Calculated properties

crystal & symmetry & case & theory & theoretical band gap [eV] \\
\hline
orthorhombic CuAu₂ & Cmmm, orthorhombic & - & rMS-RPBEl & 0.00 \\
trigonal VW₂Se₄Te₂ & P3m1, trigonal & -1% (0001) biaxial strain & r2SCAN+D3(BJ) & 0.00 \\
orthorhombic AgK₃H₄ & Imm2, orthorhombic & - & HSE & 3.04 \\
Cu2ZnSiS2Te2 & C2 & - & HSE & 1.80 \\